Calculated properties

We ran r2SCAN on CMn2N2O in #5 and found that its largest atomic magnetic moment is 3.99 μ_B, its volume magnetization μ0M is 0.00 T and its energy of the lowest non-ferromagnetic order relative to the ferromagnetic state is -158.2 meV per magnetic atom.

We ran r2SCAN on EuO4S in #62 (remark: the magnetic order is undecided) and found that its largest atomic magnetic moment is 6.80 μ_B, its volume magnetization μ0M is 1.06 T and its energy of the lowest non-ferromagnetic order relative to the ferromagnetic state is 0.0 meV per magnetic atom.

When Bi2GeTe4 (R-3m) is measured, the formation enthalpy is -149.8 kJ/mol (298 K, EMF). We ran vdW-DF3-opt2 on Bi2GeTe4 in #166 and found that its E_form is -0.18 eV atom⁻¹.

We ran r2SCAN on YRuZnH6 in F-43m and found that its E_form is -0.29 eV atom⁻¹.

In experiments on Br2Zn (I41/acd), the formation enthalpy is -328.7 kJ/mol (298 K). We ran r2SCAN on CdCl2-type Br2Zn and found that its E_form is -0.98 eV atom⁻¹.

When MgMnO3 in #148 is calculated with r2SCAN, the calculated Eg^dir is 2.78 eV.

When C2CoSc in #129 is calculated with r2SCAN, the shear modulus is 115 GPa and the modulus of elasticity in tension is 292 GPa.

We ran PBE on In4Pd5Tm in #166 and found that its shear modulus is 29 GPa and its modulus of elasticity in tension is 80 GPa.